Simulation summary

r2SCAN meta-GGA run on Zr at the Cu(111)/β-Si₃N₄(0001) coincidence interface, Cu replaced by a solute atom 0.3 Å from the interface, coverage one solute per 0.50 nm², 9 and 1 surface cells matched, relative rotation 0°, Si₃N₄ strained -0.3% and -0.3% (remark: not checked against measurements; an idealized interface, with no sites tried inside the Si3N4) finished: E_seg relative to a substitutional site in bulk Cu (negative if bound) = -1.40 eV
r2SCAN meta-GGA run on Cu (fcc) sigma-9 (114)[11̄0] symmetric tilt boundary containing Ag, substitutional for Cu in the GB plane, 1.08 nm² per solute (remark: this method missed its lab check) finished: E_seg relative to a substitutional site in bulk Cu (negative if bound) = -0.01 eV
GGA-PBEsol run on P segregant at the O-terminated Cu(111)/SiO₂(0001) coincidence interface (SiO₂ as α-quartz), solute coverage 1 atom per 0.66 nm², 4:1 coincidence cell, 0° rotation, SiO₂ strained 2.8% and 2.8% (remark: not checked against measurements; an idealized interface, with no sites tried inside the SiO2) finished: solute segregation energy to the lowest-energy site from a substitutional site in bulk Cu (negative if bound) = -1.03 eV
r2SCAN meta-GGA run on S at the coincidence interface of Cu(001) with TiN(001), substituting on the most compressed Cu site, one solute atom per 0.83 nm², matched at 13:9 surface cells, rotated by 33.7°, TiN strained by 1.5% and 1.5% (remark: not checked against measurements; an idealized interface, with no sites tried inside the TiN) finished: E_seg relative to a substitutional site in bulk Cu (negative if bound) = -0.52 eV
RPBE run on S at the Cu(111)/B1-TaN(111) CSL interface (Ta termination), solute coverage 1 atom per 0.72 nm², 13:9 coincidence cell, 13.9° rotation, TaN strained -2.3% and -2.3% (remark: not checked against measurements; an idealized interface, with no sites tried inside the TaN; the partner has distorted) finished: solute segregation energy to the lowest-energy site from a substitutional site in bulk Cu (negative if bound) = -1.01 eV
r2SCAN meta-GGA run on Bi solute atom at a CSL interface of Cu(111) and Ru(0001), Cu site, d = 3.2 Å from interface, 0.72 nm²/solute atom, surface cells 13:12, twist θ = 16.1°, ε(Ru) = -2.7% and -2.7% (remark: not checked against measurements; an idealized interface, with no sites tried inside the Ru) finished: E_seg relative to a substitutional site in bulk Cu (negative if bound) = -0.04 eV
r2SCAN meta-GGA run on Ru at the metal/ceramic-type coincidence boundary joining Cu(111) to the Si-terminated (111) face of 3C-SiC, Cu replaced by a solute atom 1.0 Å from the interface, coverage one solute per 0.72 nm², 13 and 9 surface cells matched, relative rotation 13.9°, SiC strained -1.4% and -1.4% (remark: not checked against measurements; an idealized interface, with no sites tried inside the SiC) finished: E_seg relative to a substitutional site in bulk Cu (negative if bound) = -1.02 eV
r2SCAN meta-GGA run on interfacial Ag at coincident Cu(111)/w-AlN(0001̄) (N-terminated), on the most strongly compressed Cu site, 0.72 nm²/solute, 13:9 matched surface cells, rotated 13.9°, AlN strained by -2.2%/-2.2% (remark: not checked against measurements; an idealized interface, with no sites tried inside the AlN) finished: E_seg relative to a substitutional site in bulk Cu (negative if bound) = -0.35 eV
r2SCAN meta-GGA run on Al solute atom at a CSL interface of Cu(111) and Mo(110), substituting on the most compressed Cu site, one solute atom per 1.11 nm², matched at 10:8 surface cells, rotated by 5.3°, Mo strained by 0.3% and -1.7% (remark: not checked against measurements; an idealized interface, with no sites tried inside the Mo) finished: E_seg relative to a substitutional site in bulk Cu (negative if bound) = 0.03 eV